Simulation summary

When orthorhombic VZrRbF$_{7}$ [Cmcm, orthorhombic] is calculated with r2SCAN+U, the energy above hull (E$_{hull}$) is 23 meV/atom and the density is 3.94 g/cc.
When tetragonal NiMgRb$_{2}$F$_{6}$ [P4/mmm, tetragonal] is calculated with r2SCAN+U, the maximum local spin magnetic moment μ$_{spin}$ within a sphere is 1.76 Bohr magnetons.
When tetragonal Al$_{2}$Pt$_{2}$Ni$_{2}$MnTi [P$\bar{4}$m2, tetragonal] is calculated with r²SCAN, the N(E$_{F}$) is 0.59 per eV per atom.
We ran r²SCAN on MgPd3As [C2/m] and found that its real permittivity ε′ at 633 nm is -7.6 and its imaginary dielectric function ε$_{2}$(633 nm) is 20.